- Ru(0001) (clean surface), reaction Hf(NMe2)4 → Hf(NMe2)3* + NMe2* (Hf(NMe2)4 = tetrakis(dimethylamido)hafnium) at a full inhibitor layer of isopropanol (bound by iPrOH → C3H7O* + ½ H2; 3.8 per nm²), less one molecule per cell,, 1.57 nm² cell: rev-vdW-DF2//r2SCAN+rVV10 (remark: not checked against measurements; the inhibitors move aside, over an unknown barrier) reaction energy (from the separated reactants to the adsorbed products) 0.49 eV
- dissociation of adsorbed BHF2 into adsorbed BHF and F on Mo(110): optB88-vdW//rev-vdW-DF2 (remark: not checked against measurements) reaction energy (each species adsorbed separately) -0.25 eV
- amorphous SiO2 with 4.1 OH per nm², reaction O-SiH2(NHtBu)* + H2O → O-SiH2(OH)* + tBuNH2 (co-reactant's ligand exchange; following O-H* + SiH2(NHtBu)2 → O-SiH2(NHtBu)* + tBuNH2; the grafted Si is bonded to one O of the surface), 1.45 nm² cell: r2SCAN+rVV10 (remark: not checked against measurements; one patch of a glass that a learned potential made; the by-product is still bonded) reaction energy (from the separated reactants to the adsorbed products, before desorption) -0.45 eV, desorption energy of the gaseous product 0.22 eV